Simulation summary

C6H10Cl4N4Sn (P-1), at 4 GPa by DD-r2SCANH => calculated smallest valence-to-conduction band gap at the same k-point 3.247 eV
orthorhombic CsAlTe2 (Ama2) by WC => calculated smallest valence-to-conduction band gap at the same k-point 2.259 eV